DFT results

Formula; Case; Method; Remark; Result
otherwise H-terminated AlN(0001); reaction GaCH3(g) + NH2* → NH(GaH(CH3))* (insertion in a surface bond) at a surface Al atom, H adatoms at 0.75 per surface atom, one of them on an adjacent Al, 1.00 nm² cell; transition-state theory on rev-vdW-DF2//r²SCAN+rVV10; "not checked against measurements; a higher saddle may lie on the way; an electron probably moves on adsorption; the surface has already gained unpaired spins; the surface rearranged as it relaxed"; "base-10 logarithm of the rate constant (s⁻¹) at 1100 °C, with the adsorbed state as the initial state 10.4; base-10 logarithm of the rate constant (s⁻¹) at 1350 °C, with the adsorbed state as the initial state 10.8; base-10 logarithm of the rate constant (s⁻¹) at 1600 °C, with the adsorbed state as the initial state 11.2"
2×1-reconstructed Si(001), otherwise H-terminated; reaction H* + Br* → HBr(g) (recombinative desorption) at the two atoms of one dimer (Si-H and Ge-Br), 2.36 nm² surface cell; transition-state theory on HSE06-D3(BJ)//r²SCAN+rVV10; "r2SCAN+rVV10 missed its lab check on barriers; the products lie above the transition state; the saddle may be that of another motion"; "lg(k/s⁻¹) at 400 °C -4.0; lg(k/s⁻¹) at 600 °C 0.2; lg(k/s⁻¹) at 800 °C 2.9; lg(k/s⁻¹) at 1000 °C 4.7"
amorphous InGaZnO₄ with a surface OH concentration of 6.9 per nm²; "reaction O-SiH3* + H2O → O-SiH2(OH)* + H2 (co-reactant's ligand exchange; following O-H* + SiH3(NiPr2) → O-SiH3* + HNiPr2; the grafted Si is bonded to one O of the surface), 1.16 nm² surface cell"; transition-state theory on r²SCAN+rVV10; "this method missed its lab check on barriers; a higher saddle may lie on the way; one patch of a glass that a learned potential made; the barrier may be largely the molecule's release from another site"; base-10 logarithm of the rate constant (s⁻¹) at 400 °C, with the adsorbed state as the initial state 2.3
β-Si3N4(0001) with 6.0 NH2 and 6.0 NH per nm²; reaction N-H* + MgCp2 → N-Mg(C5H5)* + CpH (first ligand exchange), 1.50 nm² cell; transition-state theory on HSE06-D3(BJ)//r²SCAN+rVV10; "r2SCAN+rVV10 missed its lab check on barriers; a higher saddle may lie on the way"; "base-10 logarithm of the rate constant (s⁻¹) at 100 °C, with the adsorbed state as the initial state -5.5; base-10 logarithm of the rate constant (s⁻¹) at 200 °C, with the adsorbed state as the initial state -1.6; base-10 logarithm of the rate constant (s⁻¹) at 300 °C, with the adsorbed state as the initial state 0.8; base-10 logarithm of the rate constant (s⁻¹) at 400 °C, with the adsorbed state as the initial state 2.6"